With DD-PBE0 on HSE06 geometries, we obtain for F on O's site next to Ti on Hf's site in monoclinic HfO2 in P21/c (charge -1, spin 1, on the O site with 3 Hf at a mean 2.08 Å, about C1 symmetry) an integrated spin density summed over all F sites of 0.04 electrons, an integrated spin density summed over all Hf sites of 0.09 electrons, an integrated spin density summed over all O sites of 0.23 electrons and an integrated spin density summed over all Ti sites of 1.64 electrons.